Calculations on the Ba-Pd-Al compound BaPd2Al3 in P6/mmm, no. 191 with PET-OMAD-S (machine-learned potential) (remark: without LO-TO splitting) yield a highest phonon wavenumber at q = 0 (without LO–TO splitting) of 324 cm⁻¹.
Calculations on Sr2HfSe4 (strontium hafnium selenide) in I4/mmm, no. 139 (on the lattice of Ba2HfSe4) with DFT (r2SCAN) (remark: without LO-TO splitting) yield a highest phonon wavenumber at q = 0 (without LO–TO splitting) of 234 cm⁻¹.
Calculations on LaNaS2 in R3m (on the lattice of LaInS2) with r²SCAN+rVV10 yield a calculated band-gap energy of 3.13 eV.
Calculations on the Mg-Cu-Zn compound MgCuZn2 in Cmmm, no. 65 with BEEF-vdW yield a calculated band-gap energy of 0.00 eV.
Calculations on La2ZnPdO6 (lanthanum zinc palladium oxide) in R-3, no. 148 with evGW@r²SCAN yield a calculated direct gap E_g,dir of 3.590 eV.
Calculations on AgAu2TeSe3Cl in Cm, no. 8 with DFT (r2SCAN) yield a D_calc of 6.850 g/cm3, a mean NN distance of 2.512 Å, a unit cell dimension a of 9.426 Å, a length of lattice vector b of 8.166 Å, a cell length c of 5.724 Å and a lattice angle β of the conventional cell of 97.13 °.
Calculations on LuFe2Si2 (lutetium iron silicide) in I4/mmm, no. 139 with DFT (PBEsol) yield a lowest Γ-point phonon frequency excluding acoustic modes (imaginary reported as negative) of 129.6 cm⁻¹.
With MACE-MPA-0 (machine-learned potential), we obtain for BaCu2GeS4 in P3121 (+1.6% biaxial strain in the (0001) plane) a ΔE vs. the undeformed cell of 3.255 meV/atom and a mean in-plane stress σ_∥ (positive = tensile) of 1.432 GPa.
With DFT (r2SCAN), we obtain for Ba2ZnCd3Ge4 (barium zinc cadmium germanide) in C222, no. 21 a D_calc of 6.620 g/cm3, a mean NN distance of 2.829 Å, a unit cell dimension a of 6.653 Å, a length of lattice vector b of 10.94 Å, a cell length c of 6.670 Å and an average Zn-site bond length (4 nearest neighbors) of 2.696 Å.
Calculations on ScGaN2 (scandium gallium nitride) in P2/m, no. 10 (+2.4% biaxial strain in the (100) plane) with hybrid DFT (HSE06) yield a lowest Γ-point phonon frequency excluding acoustic modes (imaginary reported as negative) of -97.65 cm⁻¹.
Calculations on GaB2N2As in P3m1, no. 156 with r²SCAN+rVV10 yield a volume of 11.4 Å^3/atom.
With DFT (PBEsol), we obtain for gamma′-Ni3Ga a magnetic moment of 0.19 μB per atom. As measured, Ni3Ga (Pm-3m) has a saturation moment per atom of 0.029 μB (doped with 0.1 at.% Fe; printed per Fe atom, magnetization).